Formula  Space group  Functional  Result
Ra3MnSn2O9  P-3m1  r2SCAN+U  3d-projected electron count per Mn site in the occupied bands 4.8; band center ε_3d − E_VBM of occupied Mn states -3.78 eV; 5s-projected electron count per Sn site in the occupied bands 0.6; band center ε_5s − E_VBM of occupied Sn states -6.72 eV; 5p-projected electron count per Sn site in the occupied bands 0.9; band center ε_5p − E_VBM of occupied Sn states -4.11 eV
Y3TeO7  Cmcm  r2SCAN  2p-projected electron count per O site in the occupied bands 4.9; occupied O 2p band center relative to the Fermi level -4.66 eV
Ag2GeSbS4  Pmn21  r2SCAN  4d-projected electron count per Ag site in the occupied bands 9.8; occupied Ag 4d band center relative to the Fermi level -4.25 eV; 4s-projected electron count per Ge site in the occupied bands 1.2; occupied Ge 4s band center relative to the Fermi level -11.35 eV; 4p-projected electron count per Ge site in the occupied bands 2.2; 5s-projected electron count per Sb site in the occupied bands 1.9
C20H12FeN8Pt  P-1  r2SCAN+rVV10  2p-projected electron count per N site in the occupied bands 3.4; band center ε_2p − E_VBM of occupied N states -4.89 eV; 1s-projected electron count per H site in the occupied bands 0.7; band center ε_1s − E_VBM of occupied H states -6.87 eV
Tl3Nd2DyS6  C2/m  r2SCAN+rVV10  6s-projected electron count per Tl site in the occupied bands 1.9; band center ε_6s − E_VBM of occupied Tl states -4.52 eV; 6p-projected electron count per Tl site in the occupied bands 0.9; 5d-projected electron count per Nd site in the occupied bands 1.8; 5d-projected electron count per Dy site in the occupied bands 1.8; 3p-projected electron count per S site in the occupied bands 4.7
Li2InVF6  P1  r2SCAN+U  5s-projected electron count per In site in the occupied bands 1.8; band center ε_5s − E_VBM of occupied In states -1.77 eV; 5p-projected electron count per In site in the occupied bands 0.4; band center ε_5p − E_VBM of occupied In states -4.95 eV; 3d-projected electron count per V site in the occupied bands 2.9; band center ε_3d − E_VBM of occupied V states -2.42 eV
K2Au2ThSe4  C2/m  r2SCAN+rVV10  3p-projected electron count per K site in the occupied bands 6.0; band center ε_3p − E_VBM of occupied K states -14.30 eV; 5d-projected electron count per Au site in the occupied bands 9.7; band center ε_5d − E_VBM of occupied Au states -3.94 eV; 6d-projected electron count per Th site in the occupied bands 2.4; 5f-projected electron count per Th site in the occupied bands 0.7
RbMgPuBr6  P-31c  r2SCAN+U  4p-projected electron count per Rb site in the occupied bands 6.0; band center ε_4p − E_VBM of occupied Rb states -9.99 eV; 6d-projected electron count per Pu site in the occupied bands 1.8; 5f-projected electron count per Pu site in the occupied bands 5.2; band center ε_5f − E_VBM of occupied Pu states -0.58 eV; 4p-projected electron count per Br site in the occupied bands 5.5